Relaxed structures from a DFT study of C on Si's site next to F on C's site in SiC (P63mc); 4H polytype, on the hexagonal site of Si and the quasi-cubic site of C

They can include metastable forms, forms that only their symmetry keeps from distorting, and reference structures, such as a clean host or a free molecule. Many lattices were held, and may come from another functional. Learned potentials proposed many of the starting structures, and made any amorphous part.

A supercell with the defect (80 C, 1 F and 79 Si atoms, net moment 1 μB), relaxed in HSE06:
160
Lattice="-6.1558 10.6622 0 7.6948 -2.6655 -10.0772 -12.3116 -5.3311 0" pbc="T T T"
Si 0.006 -5.34 -10.072
Si -6.154 -0.002 -10.056
Si -0.003 0.002 -10.06
Si -4.612 2.675 -10.053
Si -1.539 2.679 -10.054
Si -3.076 5.338 -10.072
C -6.159 -5.332 -8.194
C -3.074 -5.335 -8.19
C -7.693 -2.665 -8.183
C -4.609 -2.668 -8.201
C -1.548 -2.67 -8.2
C 1.538 -2.665 -8.184
C 4.605 -2.661 -8.213
C -9.232 -0.018 -8.217
C -6.165 -0.002 -8.165
C -3.081 -0.036 -8.22
C 0.001 -0.004 -8.174
C 3.077 -0.001 -8.19
C -10.772 2.658 -8.202
C -7.681 2.668 -8.211
C -4.613 2.671 -8.169
C -1.539 2.672 -8.168
C 1.539 2.661 -8.191
C -6.15 5.328 -8.18
C -3.07 5.334 -8.175
C 0 5.315 -8.214
Si -4.618 -6.211 -7.587
Si -6.154 -3.553 -7.564
Si -3.08 -3.556 -7.56
Si -0.002 -3.554 -7.561
Si -4.622 -0.894 -7.559
Si -1.544 -0.897 -7.563
Si 1.539 -0.89 -7.552
Si 4.616 -0.89 -7.564
Si -9.205 1.753 -7.622
Si -3.079 1.761 -7.569
Si -0.001 1.773 -7.553
Si 3.078 1.773 -7.558
Si -7.692 4.439 -7.559
Si 1.539 4.438 -7.57
Si -3.076 7.112 -7.553
Si -0.028 7.085 -7.623
Si -7.706 -0.89 -7.54
Si -6.158 1.779 -7.547
Si -4.608 4.447 -7.542
Si -1.53 4.446 -7.537
C -12.339 1.745 -5.757
C -9.207 1.748 -5.755
C -7.685 -6.221 -5.666
C -9.233 -3.561 -5.663
C -3.086 -3.55 -5.664
C -6.155 -3.549 -5.666
C -10.774 -0.902 -5.673
C -4.636 -0.877 -5.659
C -1.548 -0.889 -5.665
C 1.543 -0.891 -5.658
C -3.085 1.776 -5.668
C -0.002 1.772 -5.66
C -10.772 4.434 -5.675
C -7.699 4.447 -5.662
C -6.153 7.113 -5.663
C -3.057 7.116 -5.651
C -7.728 -0.88 -5.628
C -6.177 1.793 -5.647
C -4.604 4.454 -5.648
C -1.511 4.451 -5.627
Si -10.773 2.611 -5.371
Si -9.226 -5.336 -5.038
Si -6.155 -5.326 -5.038
Si -7.701 -2.663 -5.032
Si -4.623 -2.651 -5.038
Si -1.539 -2.662 -5.04
Si -12.263 0.004 -5.001
Si -9.284 0.006 -5.001
Si -6.184 0.014 -5.028
Si -3.089 0.004 -5.04
Si -0.002 -0.005 -5.042
Si -13.811 2.669 -5.038
Si -7.732 2.675 -5.035
Si -4.625 2.673 -5.037
Si -1.538 2.663 -5.036
Si 1.539 2.652 -5.038
Si -9.232 5.338 -5.036
Si -6.152 5.336 -5.038
Si -3.053 5.341 -5.024
Si -4.602 7.996 -5.037
F -10.775 2.244 -3.791
C -9.213 -5.343 -3.15
C -10.773 -2.702 -3.151
C -3.1 0.015 -3.151
C -0.002 -0.008 -3.153
C -6.149 5.337 -3.15
C -12.299 5.389 -3.154
C -9.238 5.395 -3.151
C -7.684 8.01 -3.151
C -7.705 -2.653 -3.146
C -4.627 -2.618 -3.149
C -12.125 0.002 -3.052
C -9.425 0.011 -3.053
C -6.234 0.033 -3.139
C -13.695 2.682 -3.14
C -7.847 2.697 -3.136
C -4.651 2.682 -3.148
C -1.545 2.663 -3.148
C -3.008 5.345 -3.137
C -4.572 7.993 -3.149
Si -10.765 -4.467 -2.525
Si -7.689 -4.428 -2.519
Si -12.294 -1.806 -2.506
Si -9.259 -1.797 -2.503
Si -3.077 -1.758 -2.524
Si -6.178 -1.749 -2.515
Si -13.735 0.904 -2.494
Si -7.813 0.917 -2.495
Si -4.657 0.904 -2.522
Si -1.546 0.887 -2.525
Si -15.31 3.542 -2.524
Si -6.221 3.559 -2.522
Si -3.079 3.561 -2.518
Si -7.686 6.237 -2.524
Si -4.582 6.214 -2.522
Si -10.772 6.278 -2.521
Si -6.132 8.883 -2.527
Si -12.143 3.665 -2.425
Si -9.397 3.671 -2.423
C -10.775 0.34 -2.331
C -10.774 0.78 -0.825
C -10.765 -4.456 -0.63
C -12.316 -1.809 -0.618
C -9.226 -1.805 -0.616
C -6.157 -1.771 -0.616
C -13.835 0.89 -0.606
C -7.711 0.894 -0.607
C -4.629 0.892 -0.63
C -1.543 0.879 -0.63
C -15.373 3.544 -0.629
C -12.319 3.567 -0.562
C -9.225 3.571 -0.562
C -6.167 3.551 -0.625
C -3.079 3.553 -0.622
C -13.837 6.218 -0.626
C -10.77 6.229 -0.617
C -7.694 6.216 -0.63
C -4.61 6.208 -0.631
C -9.233 8.886 -0.629
C -6.148 8.877 -0.633
Si -10.774 2.629 -0.065
Si -10.77 -2.681 -0.002
Si -15.383 -0.001 -0.001
Si -12.307 -0.029 -0.02
Si -9.24 -0.027 -0.019
Si -6.166 0.005 0
Si -3.091 0.001 -0.019
Si 0.001 -0.008 -0.019
Si -4.624 2.666 -0.007
Si -1.546 2.653 -0.006
Si -15.374 5.325 -0.017
Si -6.157 5.327 -0.007
Si -7.694 7.989 -0.02
Si -4.608 7.983 -0.023
